Q: What does r²SCAN give for Nb4Pt5Ge5 (No. 1)?
A: The unit-cell parameter a is 6.030 Å, the b lattice parameter is 7.343 Å and the unit-cell parameter c is 7.343 Å.

Q: What does HSE06 give for substitutional rhenium (Re_{Ir}) in fcc Ir (6.25% Re)?
A: The electronic density of states near the Fermi level (within about 0.4 eV) is 0.704 states/eV per atom.

Q: What does vdW-DF give for the (100) surface of CaCoSb2 (P4/nmm) (8.5 Å film)?
A: The electronic density of states near the Fermi level (within about 0.2 eV) is 0.826 states/eV per atom, the electron spin polarization in an energy window around EF is -7.70 % and the largest atomic spin magnetic moment is 0.748 Bohr magnetons.

Task: estimate the PBEsol result for the (010) surface plane of SrSn5 (No. 71) (6.9 Å film) (remark: doubtful).
Answer: electronic density of states near the Fermi level (within about 0.2 eV) 0.639 states/eV per atom